First-principles data

1. Ti4CoIr3 [I4/mmm]: r2SCAN states at the Fermi level per eV per atom of its element (Ti 3d) 0.80, states at the Fermi level per eV per atom of its element (Co 3d) 0.13, states at the Fermi level per eV per atom of its element (Ir 5d) 0.55
2. Ni5GeSb [P4/mmm, No. 123]: r2SCAN states at the Fermi level per eV per atom of its element (Ni 3d) 0.55, states at the Fermi level per eV per atom of its element (Ge 4s) 0.018, states at the Fermi level per eV per atom of its element (Ge 4p) 0.40, states at the Fermi level per eV per atom of its element (Sb 5s) 0.077, states at the Fermi level per eV per atom of its element (Sb 5p) 0.21
3. BaNbAs [P4/nmm, No. 129]: r2SCAN+rVV10 states at the Fermi level per eV per atom of its element (Ba 5d) 0.31, states at the Fermi level per eV per atom of its element (Nb 4d) 0.31, states at the Fermi level per eV per atom of its element (As 4s) 0.003, states at the Fermi level per eV per atom of its element (As 4p) 0.026
4. Ag2ZnGa6 [C2/m, No. 12]: r2SCAN states at the Fermi level per eV per atom of its element (Ag 4d) 0.041, states at the Fermi level per eV per atom of its element (Zn 3d) 0.007, states at the Fermi level per eV per atom of its element (Ga 4s) 0.071, states at the Fermi level per eV per atom of its element (Ga 4p) 0.23
5. CaNiRh [Imma]: r2SCAN states at the Fermi level per eV per atom of its element (Ca 3d) 0.10, states at the Fermi level per eV per atom of its element (Ni 3d) 0.77, states at the Fermi level per eV per atom of its element (Rh 4d) 0.77
6. Y5GeSe4 [Immm, No. 71]: r2SCAN states at the Fermi level per eV per atom of its element (Y 4d) 0.62, states at the Fermi level per eV per atom of its element (Ge 4s) 0.005, states at the Fermi level per eV per atom of its element (Ge 4p) 0.14, states at the Fermi level per eV per atom of its element (Se 4p) 0.068
7. La2PdPt2 [Immm, No. 71]: r2SCAN states at the Fermi level per eV per atom of its element (La 5d) 0.69, states at the Fermi level per eV per atom of its element (La 4f) 0.067, states at the Fermi level per eV per atom of its element (Pd 4d) 0.16, states at the Fermi level per eV per atom of its element (Pt 5d) 0.18
8. WAlGe [P3_212, No. 153]: r2SCAN states at the Fermi level per eV per atom of its element (W 5d) 1.36, states at the Fermi level per eV per atom of its element (Al 3p) 0.17, states at the Fermi level per eV per atom of its element (Ge 4s) 0.026, states at the Fermi level per eV per atom of its element (Ge 4p) 0.12
9. Y3Ru2Ge3 [Cmcm, No. 63]: r2SCAN states at the Fermi level per eV per atom of its element (Y 4d) 0.41, states at the Fermi level per eV per atom of its element (Ru 4d) 0.51, states at the Fermi level per eV per atom of its element (Ge 4s) 0.019, states at the Fermi level per eV per atom of its element (Ge 4p) 0.18
10. Ba2Pd6SnAs [R-3m, No. 166]: r2SCAN states at the Fermi level per eV per atom of its element (Ba 5d) 0.34, states at the Fermi level per eV per atom of its element (Pd 4d) 0.25, states at the Fermi level per eV per atom of its element (Sn 5s) 0.039, states at the Fermi level per eV per atom of its element (Sn 5p) 0.90, states at the Fermi level per eV per atom of its element (As 4s) 0.091, states at the Fermi level per eV per atom of its element (As 4p) 0.25
11. Sc2Ir5Sb [Pbam]: r2SCAN states at the Fermi level per eV per atom of its element (Sc 3d) 0.11, states at the Fermi level per eV per atom of its element (Ir 5d) 0.59, states at the Fermi level per eV per atom of its element (Sb 5s) 0.016, states at the Fermi level per eV per atom of its element (Sb 5p) 0.11
12. Ta4VRu3 [P4/mmm, No. 123]: r2SCAN states at the Fermi level per eV per atom of its element (Ta 5d) 0.42, states at the Fermi level per eV per atom of its element (V 3d) 0.49, states at the Fermi level per eV per atom of its element (Ru 4d) 0.48
13. Ag2MnSe3 [C2/c, No. 15]: r2SCAN states at the Fermi level per eV per atom of its element (Ag 4d) 0.16, states at the Fermi level per eV per atom of its element (Mn 3d) 0.28, states at the Fermi level per eV per atom of its element (Se 4p) 0.52
14. Sr2Cu3ZnSn4 [P-4m2]: r2SCAN states at the Fermi level per eV per atom of its element (Sr 4d) 0.33, states at the Fermi level per eV per atom of its element (Cu 3d) 0.13, states at the Fermi level per eV per atom of its element (Zn 3d) 0.013, states at the Fermi level per eV per atom of its element (Sn 5s) 0.057, states at the Fermi level per eV per atom of its element (Sn 5p) 0.52
15. Sr2Ag3InSn4 [P-4m2, No. 115]: r2SCAN states at the Fermi level per eV per atom of its element (Sr 4d) 0.21, states at the Fermi level per eV per atom of its element (Ag 4d) 0.053, states at the Fermi level per eV per atom of its element (In 5s) 0.028, states at the Fermi level per eV per atom of its element (In 5p) 0.061, states at the Fermi level per eV per atom of its element (Sn 5s) 0.040, states at the Fermi level per eV per atom of its element (Sn 5p) 0.34
16. Ta2Nb5Cr [Pbam, No. 55]: r2SCAN states at the Fermi level per eV per atom of its element (Ta 5d) 0.81, states at the Fermi level per eV per atom of its element (Nb 4d) 0.84, states at the Fermi level per eV per atom of its element (Cr 3d) 0.70